| Compound | Space group | experimental value | Method | E_f [eV per atom] |
|---|---|---|---|---|
| TaNbN3 | Pmmn | - | r2SCAN | -1.18 |
| Ti8PdGe4Te8 | R-3m, rhombohedral | - | r2SCAN | -0.69 |
| TaDyCa2O6 | Pc, monoclinic | - | r2SCAN | -3.48 |
| Hg4Hf5N4 | R-3m | - | r2SCAN | -1.17 |
| Sc20CsS22 | Pmm2, orthorhombic | - | PBEsol | -1.99 |
| SrO2 | Pna21 | SrO2 (I4/mmm): formation enthalpy = -153.6 kcal/mol (298 K) | r2SCAN | -2.09 |
| Al3Zn2Cu3 | R-3m, rhombohedral | - | r2SCAN | -0.12 |
| MgCd2ZnTe4 | I-4 | - | r2SCAN | -0.68 |
| AlPt7 | Fm-3m, cubic | - | r2SCAN | -0.35 |
| Ni2TaLaSi2 | P-6m2, hexagonal | - | r2SCAN | -0.72 |
| CaGaN | P4/nmm | - | r2SCAN | -0.86 |
| Ge3Sb2Se6 | P3m1, trigonal | - | r2SCAN+D4 | -0.19 |